Task: estimate the r²SCAN result for an interstitial P atom (P_{i}) in titanium monosilicide [Pnma] (another low site, P next to 4 Ti and 2 Si, 1.85 Å from the nearest ideal Ti site).
Answer: shortest P-Ti distance 2.21 Å and shortest P-Si distance 2.21 Å